r2SCAN gives Gd2Zn(SO4)2(TeO3)2 (P-1) a principal component of the electric field gradient at the gadolinium site of -4.91 ×10²¹ V/m², an asymmetry parameter η of the Gd EFG tensor of 0.73, an unsigned quadrupole coupling constant (QCC) of Gd of 151 MHz, a highest-frequency Gd NQR line of 81.8 MHz, a principal component of the electric field gradient at the zinc site of -4.81 ×10²¹ V/m² and an asymmetry parameter η of the Zn EFG tensor of 0.81.
r2SCAN gives Ba3Ge4Pd2 (C2/m, No. 12) a ⟨ε2^inter⟩ (800–2500 nm) of 17.
r2SCAN predicts that GdMg (P4/mmm, No. 123) has an absorption cross section per unit volume of a small sphere in water from 400 to 700 nm of 18 μm²/μm³ and an absorption cross section per unit volume of a small sphere in water from 700 to 1350 nm of 7.4 μm²/μm³.
r2SCAN gives Mg3N6NbZr2 (C2/m, No. 12) an enthalpy of formation of -1.5 eV/atom.
r2SCAN gives Ni4In (I4/m) a site-averaged Ni spin moment (incl. induced contributions) of 0.39 μ_B.
r2SCAN+rVV10 predicts that GeLiNaSe3 (Cmcm, No. 63) has a density-of-states mass of conduction electrons of 0.28 m_e, a CB effective density of states at 300 K of 3.8e+18 per cm³, an energy offset of the second conduction band from the first of 0.54 eV, a hole effective mass mp* of 0.69 m_e, a density of states effective mass of holes of 1.1 m_e and an effective density of states in the valence band at 300 K of 2.8e+19 per cm³.
HSE06 gives AgCuSnTe3 (P21/m, No. 11) a computed electronic band gap of 0.0 eV.
r2SCAN gives CrIrNi2 (P4/mmm, No. 123) an absorption cross section per unit volume of a small sphere in water from 400 to 700 nm of 7.8 μm²/μm³ and an absorption cross section per unit volume of a small sphere in water from 700 to 1350 nm of 3.4 μm²/μm³.
r2SCAN+rVV10 gives Ba6AsP2S (P21/c) an enthalpy of formation of -1.4 eV/atom.
r2SCAN predicts that Zr3Fe8Si (R3m) has a V/N of 14 A^3/atom.
r2SCAN predicts that P2Rh (Pnnm, No. 58) has an imaginary dielectric function ε2 (interband only) at 3 eV of 15 and an imaginary dielectric function ε2 (interband only) at 5 eV of 12.
r2SCAN gives Fe4Pd2Rh5 (C2/m, No. 12) a Fermi-level DOS projected onto Fe 3d orbitals (per eV per Fe atom) of 0.53, a Fermi-level DOS projected onto Rh 4d orbitals (per eV per Rh atom) of 0.51 and a Fermi-level DOS projected onto Pd 4d orbitals (per eV per Pd atom) of 0.47.
r2SCAN predicts that hcp Na has a bulk modulus of 8 GPa. When Na (phase not stated) is measured, the bulk modulus is 6.82 GPa (195 K, adiabatic).
r2SCAN+rVV10 gives BeCd3Te4 (I-42m, No. 121) a hole effective mass in the ab plane of 0.55 m_e and a m*h,∥c of 0.54 m_e.
r2SCAN shifted to the HSE06 gap predicts that AgCaO4V (Pnma, No. 62) has an index of refraction along a at a wavelength of 589 nm of 2.19, an index of refraction for b-polarized light (589 nm) of 2.03 and a nc(589 nm) of 2.08.
r2SCAN gives AlTa (P21/m, No. 11) a distance between the nearest tantalum and aluminum atoms of 2.70 Å.